Calculated properties

With DFT-r2SCAN, we obtain for Ag2CdMgCs2S4 (space group C222) a calculated smallest direct gap of 2.683 eV. With evGW0@r²SCAN, we obtain for PbZnSe2 (space group I-42d) a calculated smallest direct gap of 1.572 eV.